{"compound": "atomic Cl adsorbed on Si-terminated NbSi2(10-12) precovered with 3.9 N(CH3)2 per nm²", "system": "1.53 nm² cell", "method": "rev-vdW-DF2", "remark": "the surface itself rearranges", "adsorbate net charge from Bader charge analysis [e]": -0.65, "adsorption-induced work function change [eV]": 0.02, "top harmonic vibrational frequency of the adsorbed species [1/cm]": 238}
{"compound": "acetylacetone (enol) adsorbed on bare zinc-blende ZnS(110)", "system": "not dissociated, surface concentration 0.82E14 cm-2", "method": "r2SCAN+rVV10", "Q_Bader(adsorbate), net [e]": 0.03, "vacuum level shift ΔE_vac due to adsorption [eV]": -1.41}
{"compound": "MgCp2 adsorbed on bare RuAl(110)", "system": "coverage 1.00 per nm², intact", "method": "r2SCAN+rVV10", "remark": "partly dissociated, with a bond stretched by over 18%; at best metastable, as a reacted form is lower in r2SCAN+rVV10", "Q_Bader(adsorbate), net [e]": 0.37, "work function change upon adsorption [eV]": -0.89}
{"compound": "CHCHCCC adsorbed on Co/Si-terminated CoSi2(110)", "method": "rev-vdW-DF2", "adsorbate net charge from Bader charge analysis [e]": -2.27, "work function change upon adsorption at one adsorbate per 1.21 nm² [eV]": -0.28, "top harmonic vibrational frequency of the adsorbed species [1/cm]": 3055}
{"compound": "MoOBr adsorbed on Si-terminated Mo3Si(110) precovered with 11.8 O per nm²", "system": "1.35 nm² cell", "method": "rev-vdW-DF2", "remark": "the surface itself rearranges; the layer rearranges into a higher form than its reference, and a lower one may exist; the layer has a lower arrangement that the search missed", "adsorbate net charge from Bader charge analysis [e]": -0.96, "adsorption-induced work function change [eV]": -0.07, "top harmonic vibrational frequency of the adsorbed species [1/cm]": 636}
{"compound": "SiMe3Cl adsorbed on GaN(0001), with H on three in four of the top Ga atoms", "system": "not dissociated, surface concentration 0.95E14 cm-2", "method": "r2SCAN+rVV10", "remark": "the slab has an unscreened polarization field; at best metastable, as a reacted form is lower in r2SCAN+rVV10; a bond of the surface opens", "Q_Bader(adsorbate), net [e]": 0.08, "vacuum level shift ΔE_vac due to adsorption [eV]": -1.47}
{"compound": "Zr(NMe2)4 adsorbed on bare monoclinic HfO2(001)", "system": "not dissociated, surface concentration 0.95E14 cm-2", "method": "r2SCAN+rVV10", "remark": "partly dissociated, with a bond stretched by over 18%; the clean slab may have lower forms", "Q_Bader(adsorbate), net [e]": 0.17, "vacuum level shift ΔE_vac due to adsorption [eV]": -1.15}
{"compound": "Co(CO)3(NO) adsorbed on Co/Si-terminated CoSi(100) precovered with 4.3 I per nm²", "system": "1.17 nm² cell", "method": "rev-vdW-DF2", "remark": "the surface itself rearranges; an adsorbed state may be short-lived", "adsorbate net charge from Bader charge analysis [e]": -1.95, "adsorption-induced work function change [eV]": -0.01, "top harmonic vibrational frequency of the adsorbed species [1/cm]": 2037}
{"compound": "Mo(N(CH3)2)4 adsorbed on Si-terminated tetragonal MoSi2(112) precovered with 19.4 Mo per nm²", "system": "1.65 nm² cell", "method": "rev-vdW-DF2", "adsorbate net charge from Bader charge analysis [e]": -0.66, "adsorption-induced work function change [eV]": -1.06, "top harmonic vibrational frequency of the adsorbed species [1/cm]": 3048}
{"compound": "H2O2 adsorbed on fluorinated rutile SnO2(110), with 4.7 terminal F and 4.7 bridging F per nm²", "system": "coverage 0.78 per nm², intact", "method": "r2SCAN+rVV10", "remark": "the gap nearly closes, so it's sensitive to the cell and method", "Q_Bader(adsorbate), net [e]": 0.17, "vacuum level shift ΔE_vac due to adsorption [eV]": -0.23}
{"compound": "adsorbed SiOC(CH3)(CHC(CH3)(O)) on Ir(100)", "method": "rev-vdW-DF2", "adsorbate net charge from Bader charge analysis [e]": 0.63, "work function change upon adsorption at one adsorbate per 1.19 nm² [eV]": -1.29, "top harmonic vibrational frequency of the adsorbed species [1/cm]": 3067}
{"compound": "AlHCl adsorbed on Al/Cu-terminated θ-CuAl2(101)", "method": "rev-vdW-DF2", "adsorbate net charge from Bader charge analysis [e]": -0.04, "work function change upon adsorption at one adsorbate per 1.41 nm² [eV]": 0.34, "top harmonic vibrational frequency of the adsorbed species [1/cm]": 1493}
{"compound": "CH3 adsorbed on Si-terminated NiSi2(111) precovered with 9.5 Cl per nm²", "system": "1.15 nm² cell", "method": "rev-vdW-DF2", "remark": "the surface itself rearranges; the layer rearranges into a higher form than its reference, and a lower one may exist", "adsorbate net charge from Bader charge analysis [e]": -0.56, "adsorption-induced work function change [eV]": -0.18, "top harmonic vibrational frequency of the adsorbed species [1/cm]": 3057}
{"compound": "Ti(OiPr)4 adsorbed on a free monolayer of WS2", "system": "not dissociated, surface concentration 0.72E14 cm-2", "method": "r2SCAN+rVV10", "Q_Bader(adsorbate), net [e]": 0.00, "vacuum level shift ΔE_vac due to adsorption [eV]": -0.79}
{"compound": "CH3OH on Ru(0001) with 2.0 preadsorbed CH2CHCHCH2 per nm²", "system": "surface cell area 1.02 nm²", "method": "rev-vdW-DF2", "adsorbate net charge from Bader charge analysis [e]": -0.05, "adsorption-induced work function change [eV]": -0.28, "top harmonic vibrational frequency of the adsorbed species [1/cm]": 3214}
{"compound": "BH2 adsorbed at Rh(111) with 2.5 nm⁻² of pre-adsorbed Me-amd", "system": "1.57 nm² cell, Me-amd: N,N'-dimethylacetamidinate", "method": "rev-vdW-DF2", "adsorbate net charge from Bader charge analysis [e]": 0.03, "adsorption-induced work function change [eV]": 0.04, "top harmonic vibrational frequency of the adsorbed species [1/cm]": 2414}
{"compound": "AlI3(ads) on (Al,Sc)-terminated Al3Sc(111) with preadsorbed Al (16.4 nm⁻²)", "system": "surface cell area 1.16 nm²", "method": "rev-vdW-DF2", "remark": "the surface itself rearranges; the layer rearranges into a lower form than its reference; an adsorbed state may be short-lived", "adsorbate net charge from Bader charge analysis [e]": -1.17, "adsorption-induced work function change [eV]": 0.30, "top harmonic vibrational frequency of the adsorbed species [1/cm]": 233}
{"compound": "HfCp(NMe2)3 adsorbed on α-cristobalite SiO2(101) with 4.9 F per nm²", "system": "coverage 0.61 per nm², intact", "method": "r2SCAN+rVV10", "Q_Bader(adsorbate), net [e]": 0.05, "vacuum level shift ΔE_vac due to adsorption [eV]": -0.13}
{"compound": "SiH2I adsorbed on Ru/Si-terminated CsCl-type RuSi(110) precovered with 2.1 tmm per nm²", "system": "0.97 nm² cell, tmm: trimethylenemethane", "method": "rev-vdW-DF2", "adsorbate net charge from Bader charge analysis [e]": 0.02, "adsorption-induced work function change [eV]": 0.01, "top harmonic vibrational frequency of the adsorbed species [1/cm]": 2072}
{"compound": "SiH2I2 adsorbed on Si-terminated MnP-type RhSi(011) (axes b < a < c) precovered with 4.4 PF3 per nm²", "system": "1.58 nm² cell", "method": "rev-vdW-DF2", "adsorbate net charge from Bader charge analysis [e]": 0.07, "adsorption-induced work function change [eV]": -0.06, "top harmonic vibrational frequency of the adsorbed species [1/cm]": 2198}
{"compound": "SiH2(NEt2)2 adsorbed on fluorinated bixbyite In2O3(111), with 3.4 bridging F per nm²", "system": "coverage 0.56 per nm², intact", "method": "r2SCAN+rVV10", "remark": "at best metastable, as a reacted form is lower in r2SCAN+rVV10; a bond of the surface opens", "Q_Bader(adsorbate), net [e]": 0.40, "vacuum level shift ΔE_vac due to adsorption [eV]": -0.57}
{"compound": "AlH(CH3)2 on Al/Ni-terminated NiAl(110) with preadsorbed acac (2.4 nm⁻²)", "system": "1.64 nm² cell, acac: acetylacetonate", "method": "rev-vdW-DF2", "remark": "an adsorbed state may be short-lived", "adsorbate net charge from Bader charge analysis [e]": 0.12, "adsorption-induced work function change [eV]": 0.07, "top harmonic vibrational frequency of the adsorbed species [1/cm]": 3000}
{"compound": "Zr(cyclo[C(CH3)CHCCHCH])(CH3O)(MeCp)(CH3) adsorbed on Al-terminated D023-ZrAl3(110)", "method": "rev-vdW-DF2", "adsorbate net charge from Bader charge analysis [e]": -1.03, "work function change upon adsorption at one adsorbate per 2.45 nm² [eV]": -0.45, "top harmonic vibrational frequency of the adsorbed species [1/cm]": 3155}
{"compound": "SiBr3 adsorbed on the (010) surface of ScSi with mixed Sc/Si termination (lattice parameters c < a < b)", "method": "rev-vdW-DF2", "adsorbate net charge from Bader charge analysis [e]": -1.12, "work function change upon adsorption at one adsorbate per 1.16 nm² [eV]": 1.14, "top harmonic vibrational frequency of the adsorbed species [1/cm]": 343}